Computed values

compound & symmetry & system & functional & remark & result \\
\hline
zinc blende gallium antimonide & No. 216 & point defect Na$_\text{Ga}$, charge -2, Na relaxed off the site, like an interstitial beside a vacancy, no free-carrier scattering & r2SCAN + T-matrix and Boltzmann transport & this method missed its lab check on dopants that give free carriers; the defect's scattering is probably a little low & critical defect density n$_c$ for a 10% loss of lattice thermal conductivity (LTC) at 300 K 2.1e+18 cm⁻³; critical defect density n$_c$ for a 50% loss of lattice thermal conductivity (LTC) at 300 K 3.2e+19 cm⁻³ \\
Si2N2O & Cmc21 & Al on Si's site next to P on Si's site, charge 0, atom: O with 1 P at 1.52 Å and 1 Al at 1.77 Å, 1.5 Å from the defect & r2SCAN ΔSCF & such values missed their lab check & O 1s XPS chemical shift relative to the defect-free host 0.37 eV; initial-state component of the oxygen 1s XPS chemical shift, referenced to the defect-free host 0.38 eV; final-state relaxation contribution to the O 1s BE shift from the perfect-lattice value -0.01 eV \\
the reaction Cu(hfac)2(g) + 7/3 Al(C2H5)3(g) → CuAl2(s) + 1/3 Al(C2H5)2(hfac)(g) + CF2CCHCCF(g) + 19/3 C2H4(g) + 10/3 CO(g) + 7 HF(g) & - & hfac: hexafluoroacetylacetonate & RPBE//rev-vdW-DF2 & this method missed its lab check, putting depositions too far uphill & reaction energy without zero-point or thermal corrections 6.30 eV; Gibbs reaction energy at 200 °C, all gases at 1 bar each -5.22 eV; Gibbs reaction energy at 300 °C, all gases at 1 bar each -7.42 eV; Gibbs reaction energy at 400 °C, all gases at 1 bar each -9.60 eV \\
Zn-on-Si substitutional defect near the amorphous SiO$_2$/amorphous InGaZnO$_4$ heterointerface & - & 0.8 Å into the amorphous SiO2 from interface 2, at a site bonded to 4 O & HSE06 & one site in one model; shallow levels aren't counted; includes a wider rearrangement of the stack & q(E$_F$ = E$_{VBM}$), a-InGaZnO$_4$ 0.00 e; stable charge state at the CBM of amorphous InGaZnO$_4$ -2 e \\